{"compound": "IrRhP (101) surface", "space_group": "P4/nmm", "method": "RPBE", "hydrogen adsorption energy calculated with the RPBE functional [eV]": -0.18, "sulfur adsorption energy calculated with the RPBE functional [eV]": -0.62, "hydrogen adsorption energy minus sulfur adsorption energy calculated with the RPBE functional [eV]": 0.44}
{"compound": "Ca5Ag2Sb", "space_group": "I4/mcm", "system": "(105) surface", "method": "r2SCAN+rVV10", "surface energy [J/m2]": 0.73}
{"compound": "GeRuIrTe3", "space_group": "Pca2_1", "method": "DFT (r2SCAN)", "average volume per atom [A^3/atom]": 21.5}
{"compound": "Bi2Mo3O12 (dibismuth trimolybdenum dodecaoxide)", "space_group": "Pbcn", "method": "hybrid DFT (HSE06)", "calculated band-gap energy [eV]": 4.36, "measured": "Bi2Mo3O12 (P21/c): band gap 2.88 eV"}
{"compound": "Al3Pt17Fe10", "space_group": "C2", "method": "DFT (r2SCAN)", "formation energy [eV/atom]": -0.43}
{"compound": "NbTi4ZrRbSi10As2", "space_group": "Imm2", "system": "compare: mixture", "method": "BEEF-vdW against the same mixture relaxed again", "reaction energy for formation from competing phases with the BEEF-vdW functional [meV/atom]": 41}
{"compound": "PtAg2", "space_group": "Cmcm", "system": "(001) surface, sites: 1", "method": "RPA, on RPBE's structures", "O adsorption energy (RPA) [eV]": 0.99, "OH adsorption energy (RPA) [eV]": 0.36, "adsorption energy difference (O minus OH) in the random phase approximation [eV]": 0.63}
{"compound": "Sc3GdS6", "space_group": "P2_1/m", "method": "hybrid DFT (HSE06)", "calculated band-gap energy [eV]": 1.43}